DFT results

When Au substituting for Pt in PtPd2NiSi2 (P-4m2) (1 in 4) is calculated with GGA-PBE (remark: doubtful: it includes the strain energy of another functional's geometry), the substitution energy is 1.4 eV.
When an As dopant on a Te site (As_Te) (site 2 of 7) in trigonal GeBi2Sb2Te7 (P3m1) (1 in 21) is calculated with rev-vdW-DF2 (remark: doubtful), the substitution energy is 0.7 eV.